Ni<sub>2</sub>FeMnP<sub>2</sub> [Pmn2<sub>1</sub>, no. 31] | PET-OMat-S (machine-learned potential) | bulk modulus: 180 GPa